When ordered Sc$_{0.5}$In$_{0.5}$N (Pmm2) ((001) biaxial strain, ε = -1.5%) is calculated with DFT-PBEsol, the first-shell N bond distance (max.) is 2.328 Å and the ε$_⊥$ (normal to the (001) plane) is 0.974 %. We ran PBE+D3(BJ) on LiCuF$_2$ (P4/mmm) and found that its average volume per atom is 10.5 A^3/atom. We ran DFT-r2SCAN on MgHgZn$_2$Te$_4$ (P$\bar{4}$m2) (remark: without LO-TO splitting) and found that its highest phonon wavenumber at q = 0 (without LO–TO splitting) is 283 cm-1. When ReSSe (Imm2) is calculated with DFT-PBE (remark: doubtful: it includes the strain energy of another functional's geometry), the formation energy from the elements is -0.24 eV per atom. We ran DFT-PBEsol on Au$_3$Al$_2$GaTe$_6$ (Cm) and found that its DOS within ~0.4 eV of E$_F$ is 0.265 states/eV per atom. We ran DFT-PBEsol on In$_4$PAs$_2$Sb (P3m1) (P3m1 configuration, 10% heteroatomic pairs) and found that its relative energy vs. the P3m1 ordering with 20% heteroatomic pairs is -0.228 meV atom⁻¹. We ran MACE-MPA-0 (machine-learned potential) on Au4Al5Ga3 (P-42m) (P-42m order with 58% unlike pairs) and found that its average volume per atom is 18.9 A^3/atom. When CrTiHfN$_3$ (P3m1) is calculated with r2SCAN+rVV10, the calculated band gap is 0.00 eV. We ran GFN1-xTB (tight binding) on CoNi$_3$Si$_8$ (Pmmm) ((001) biaxial strain, ε = +2%) (remark: without LO-TO splitting) and found that its highest phonon wavenumber at q = 0 (without LO–TO splitting) is 326 cm-1. We ran DFT-PBEsol on Sc2AlN3 (Imm2) and found that its B$_0$ is 162 GPa. We ran DFT-PBE on Mn3RuGe4 (R3) (at 4 GPa) and found that its a is 6.747 Å, its length of lattice vector c is 8.255 Å, its calculated density is 8.517 g/cc, its mean nearest-neighbour (NN) spacing is 2.435 Å and its ⟨d⟩ from the Ru site to its 13 NNs is 2.745 Å. We ran DFT-PBEsol on Zr$_4$TaC$_5$ (I4/mmm) (-1.6% [100] uniaxial strain) and found that its length of lattice vector c is 23.14 Å, its calculated density is 8.225 g/cc, its mean nearest-neighbour (NN) spacing is 2.271 Å, its shortest C–X distance (X in the first shell) is 2.220 Å, its first-shell C bond distance (max.) is 2.396 Å and its mean ε$_{trans}$ is 0.359 %.